DFT results

DFT-r2SCAN run on TiVMnFe (P4mm) finished: single-crystal elastic constant C11 = 207 GPa, single-crystal elastic constant C12 = 45.3 GPa, single-crystal elastic constant C13 = 37.1 GPa, single-crystal elastic constant C33 = 152 GPa, single-crystal elastic constant C44 = 76.9 GPa, single-crystal elastic constant C66 = 71.9 GPa